DFT results

Calculations on BaO₃Ta (Pm3̄m) with HSE06 yield a density of states within about 0.4 eV of the Fermi level of 0.199 states/eV per atom.

With r2SCAN, we obtain for Al₂CuRu (P4/mmm) (superlattice, 1/1 stacking) a density of 6.916 g/cm³, a mean distance to the nearest neighbour of 2.564 Å, a lattice constant a of 3.042 Å, a lattice constant c of 5.669 Å, a mean distance from Ru to its 8 nearest neighbours of 2.552 Å and a mean distance from Cu to its 8 nearest neighbours of 2.601 Å.